Simulation summary

compound  case  theory  remark  shortest Ta–Mo distance d_min [angstrom]
lone tantalum adatom on suspended monolayer 1H-MoS2 with one oxygen dopant replacing an S atom of the upper face  at its most stable site  r2SCAN+rVV10  a lower state that displaces an atom of the sheet isn't counted  2.36